- monoclinic Br2O2Pb3 (C2/m): DFT (PBEsol) mass density 7.684 g/cc, avg. NN distance r_NN 2.531 Å, a-axis lattice constant 12.02 Å, lattice parameter b 3.693 Å, cell length c 8.046 Å, lattice angle β of the conventional cell 100.2 °
- orthorhombic silver antimony disulfide (Pnma): HSE06+D3 mass density 5.242 g/cc, avg. NN distance r_NN 2.469 Å, a-axis lattice constant 6.253 Å, lattice parameter b 3.841 Å, cell length c 15.50 Å, average nearest-neighbor distance at the 4-coordinate Ag site 2.565 Å [experiment: AgSbS2 (miargyrite, C2/c): density = 5.25 g/cm³ (specific gravity of mineral)]